Simulation summary

beta-gallium oxide, N_O–Li_Ga pair, charge +2, spin 1/2, on the Ga site with 4 O at a mean 1.84 Å and the O site with 3 Ga at a mean 1.87 Å, about C1 symmetry, nucleus: Li with 4 O at 1.73 to 2.12 Å, 1 N at 2.15 Å and 1 Ga at 2.42 Å, part of the defect, 2.15 Å from the atom with the most spin by DD-PBE0 on HSE06 geometries => isotropic ⁷Li hyperfine coupling a -6.40 MHz, axial ⁷Li hyperfine coupling b (A∥ = a + 2b) 2.30 MHz, quadrupole coupling eQVzz/h of ⁷Li 0.25 MHz, net spin on the atom (in its Voronoi cell) 0.017 electrons